the reaction CH3CH(CH3)OH* → CH3C(CH3)OH* + H* on Ir(111) precovered with 1.9 hfac per nm² (1.61 nm² cell, hfac: hexafluoroacetylacetonate) was studied in r²SCAN+rVV10//rev-vdW-DF2 (remark: the same calculation in rev-vdW-DF2 missed its lab check on clean surfaces' barriers; the barrier may be too low, as DFT didn't follow the whole path), where its energy barrier for the surface reaction from the adsorbed initial state equals 0.77 eV. Within r²SCAN+rVV10//rev-vdW-DF2, the reaction Ru(CH2CHCHCH2)(PhEt)* → Ru(PhEt)* + CH2CHCHCH2* on Ru(10-11) (PhEt: ethylbenzene) (remark: the same calculation in rev-vdW-DF2 missed its lab check; an adsorbate's ring lies on the surface, and has nearly left its metal) is found to have an energy barrier for the surface reaction from the adsorbed initial state of 0.11 eV.